Computed values

a-SiO$_2$-K$_2$O-Na$_2$O (19.3 mol% K$_2$O and 14 mol% Na$_2$O, balance SiO$_2$) was studied in r2SCAN+rVV10 (remark: a learned potential made the glass; this method failed its lab check; its conductivities tend to be low), where its thermal conductivity (Allen-Feldman, 300 K) equals 0.600 W m-1 K-1 and its thermal diffusivity (300 K) equals 0.327 mm²/s.
amorphous Nb$_2$O$_5$/PbO-doped TiO$_2$ (7.5 mol% Nb$_2$O$_5$ and 6.5 mol% PbO) was studied in r2SCAN+rVV10 (remark: a learned potential made the glass; this method failed its lab check; its conductivities tend to be low), where its thermal conductivity (Allen-Feldman, 300 K) equals 1.05 W m-1 K-1 and its thermal diffusivity (300 K) equals 0.410 mm²/s.